Ga5SbSe4Te5 [Cm]
functional: LDA
average distance from the Ga site to its 6 nearest neighbors: 2.791 Å

Cu3In2GaO6 [C2/m]
functional: PBEsol
average distance from the Ga site to its 6 nearest neighbors: 2.027 Å

Ga2GeSiO7 [Cm]
functional: PBE
average distance from the Ga site to its 6 nearest neighbors: 2.125 Å

YGa2N3 [C2/c]
functional: r2SCAN
average distance from the Ga site to its 6 nearest neighbors: 2.213 Å

LuAg2GaO4 [C2/m]
functional: PBE
average distance from the Ga site to its 6 nearest neighbors: 2.068 Å

ScGaSi2O7 [C2]
functional: PBEsol
average distance from the Ga site to its 6 nearest neighbors: 2.005 Å

Y2ScGaN4 [Cm]
functional: r2SCAN
average distance from the Ga site to its 6 nearest neighbors: 2.330 Å